Calculated properties

orthorhombic W3TaS8 (Imm2), using the TaW3Se8 cell parameters
functional: LDA
remark: doubtful
density of states within about 0.4 eV of the Fermi energy: 0.205 states/eV per atom

trigonal NiCo10Fe3 (P3m1)
functional: PBE
net magnetic moment μ: 1.65 Bohr magnetons per atom